formula & space group & case & theory & remark & surface formation energy [J/m²] \\
\hline
Ti4SiC2As (11-20) & No. 187 & 7.7 Å thick & LDA & doubtful: it includes the strain energy of another functional's geometry & 2.59 \\
AlNiSc (10-10) & No. 189 & 11.8 Å thick & r2SCAN & - & 1.94 \\